compound; symmetry; system; experiment; method; remark; result
chalcopyrite CdGeP2(110) surface; #122; 4.0 Å film; bulk CdGeP2 (I-42d): band gap = 1.8 eV (0 K); DFT (PBE); -; calculated smallest direct gap 1.283 eV
CaSb2Zn2; #164; Si_Sb, 1 in 12; -; MACE-MPA-0 (machine-learned potential); -; substitution energy 0.86 eV
TiMoN2; P-6m2; (11-20) surface, 7.0 Å film; -; RPBE; -; density of states within about 0.2 eV of the Fermi level 0.693 states/eV per atom
NbS2Te2W; #187; neutral S_Te, 24-atom cell, from the pure elements; -; PET-OMat-S (machine-learned potential); doubtful: it includes the strain energy of another functional's geometry; formation energy -1.33 eV
Ga3Al2As2Sb3; Cm; neutral Sb-on-As antisite, 30-atom cell, from the pure elements; -; SevenNet-l3i5 (machine-learned potential); -; formation energy 0.45 eV
3C-CSi; #216; In_Si, 1 in 27; -; SevenNet-l3i5 (machine-learned potential); -; substitution energy 3.45 eV
Co3Ni(110) surface; #123; 3.4 Å film; -; MEAM (force field); -; surface energy 1.91 J/m²
B4ScY; #71; -; -; revPBE; -; calculated band gap 0.00 eV